Formula  Space group  Theory  Formation energy per atom [eV/atom]
GaSeI  No. 29  r²SCAN+rVV10  -0.64